According to r2SCAN+rVV10, InEr2Se (Cmcm) (remark: 4f moments left out) has a total magnetic moment per atom of 0.00 μ_B/atom.
At the r2SCAN level, ThAg2 (P6/mmm) shows a total magnetic moment per atom of 0.00 μ_B/atom.
At the r2SCAN level, KTeS3 (P-1) shows a total magnetic moment per atom of 0.00 μ_B/atom.
At the r2SCAN+rVV10 level, apatite-type Re3Ba5O15I shows a total magnetic moment per atom of 0.00 μ_B/atom.
At the r2SCAN+rVV10 level, GaGe2Sb (I-42d) shows a total magnetic moment per atom of 0.00 μ_B/atom.
According to r2SCAN+rVV10, Pt2Mo-type VNi2 (Immm) has a total magnetic moment per atom of 0.00 μ_B/atom.
At the r2SCAN level, Y2CaSe4 (P2/m) shows a total magnetic moment per atom of 0.00 μ_B/atom.
At the r2SCAN level, Mg15Ga (P-6m2) shows a total magnetic moment per atom of 0.00 μ_B/atom.